First-principles data

DFT (r2SCAN) run on TiS₂ (Pca2₁) finished: directionally averaged hole effective mass (harmonic mean) = 0.417 m_e
SevenNet-l3i5 (machine-learned potential) run on CoAgSb₄ (P2₁/c) finished: wavenumber of the lowest-lying optical phonon at the Brillouin zone centre (negative if imaginary) = 34.80 cm^-1
DFT (PBE) run on Cs2PbO3 (Cmc21), -1% uniaxial strain along [001] finished: strain-induced change in total energy = 0.585 meV per atom, uniaxial tensile stress (negative in compression) = -0.740 GPa
DFT (PBE) run on NbSnS₄, freestanding sheet finished: mean density of states in a window of roughly ±0.2 eV centred on EF = 0.447 states/eV per atom
DFT (PBEsol) run on ScZnAlO₄ (R3m), -3% biaxial strain parallel to (0001), zero out-of-plane strain finished: strain-induced change in total energy = 27.65 meV per atom, direction-averaged in-plane stress σip (positive for tension) = -14.73 GPa
DFT (LDA) run on fcc Ir, (111)-plane biaxial strain: +0.75% finished: mean density of states in a window of roughly ±0.2 eV centred on EF = 0.902 states/eV per atom, Fermi-surface average of vF = 8.020 10⁵ m/s, strain-induced change in total energy = 4.074 meV per atom, direction-averaged in-plane stress σip (positive for tension) = 6.219 GPa
vdW-DF2 run on Ni₁₁Ge₂Te₄ (P4mm) finished: mean density of states in a window of roughly ±0.4 eV centred on EF = 0.724 states/eV per atom
rev-vdW-DF2 run on In₂SbF (P6̄m2), pressure: 4 GPa finished: cell length a = 3.204 Å, c-axis lattice parameter = 19.74 Å, calculated density = 7.009 g/cc, ⟨dNN⟩ = 2.757 Å, minimum distance from In to its nearest neighbors = 2.418 Å, longest In bond length in the first coordination shell = 3.236 Å
DFT (PBEsol) run on SnZrO₃ (R3m), (0001)-plane biaxial strain: -1% finished: strain-induced change in total energy = 2.596 meV per atom, direction-averaged in-plane stress σip (positive for tension) = -2.689 GPa
DFT (PBEsol) run on Bi₂SeTe₂, freestanding sheet finished: ⟨dNN⟩ = 3.037 Å, vertical distance between the top and bottom atoms = 7.205 Å, cell length a = 4.264 Å, ⟨dNN⟩ (Bi site, 6-fold coordination) = 3.050 Å
PET-OMAD-S+D3(BJ) (machine-learned potential) run on cuprite Cu₂O, +4.5% biaxial strain parallel to (001), zero out-of-plane strain finished: strain-induced change in total energy = 37.56 meV per atom, direction-averaged in-plane stress σip (positive for tension) = 9.862 GPa
DFT (PBEsol) run on AgBP₂S₆, freestanding sheet, +1.5% in-plane biaxial strain finished: calculated minimum vertical band gap = 1.169 eV
AM05 run on TiTaRu₂ (P4/mmm), (110)-plane biaxial strain: -2% finished: mean density of states in a window of roughly ±0.2 eV centred on EF = 0.757 states/eV per atom, Fermi-surface average of vF = 3.291 10⁵ m/s, strain-induced change in total energy = 13.52 meV per atom, direction-averaged in-plane stress σip (positive for tension) = -7.647 GPa
DFT (PBEsol) run on NiGe (Pnma), on the lattice of PtGe finished: ⟨dNN⟩ = 2.428 Å, ⟨dNN⟩ (Ni site, 10-fold coordination) = 2.735 Å
DFT (LDA) run on InAlO₃ (R3m) (remark: doubtful: it includes the strain energy of another functional's geometry) finished: formation energy = -2.2 eV per atom
rSCAN run on Ga3AlAs3Sb (Pmm2) (remark: doubtful) finished: electron band mass = 0.06 m_e
DFT (r2SCAN) run on CoNiSn₂ (Pmma) finished: calculated band-gap energy = 0.0 eV
PET-MAD-S 1.6 (machine-learned potential) run on GaAlNAs (P3m1), -3% biaxial strain in the (0001) plane finished: average volume per atom = 16 A^3/atom
DFT (PBE) run on SrCoPt3As6 (C2/c) finished: formation energy = -0.6 eV per atom
DFT (PBEsol) run on Y2Sc3N5 (R-3m), -1.5% biaxial strain in the (10-10) plane finished: average volume per atom = 12 A^3/atom
DFT (LDA) run on WTaSi (Cmcm) finished: formation energy = 0.0 eV per atom
HSE06@PBE run on W₂Te₃S, freestanding sheet (remark: doubtful) finished: CBM depth below vacuum = 3.0 eV
hybrid DFT (HSE06) run on thenardite (Na₂SO₄) finished: calculated band-gap energy = 7.0 eV
PET-OMat-S (machine-learned potential) run on TaVC₂ (P4/mmm) (remark: without LO-TO splitting) finished: highest-frequency Γ mode without LO–TO splitting = 674 cm^-1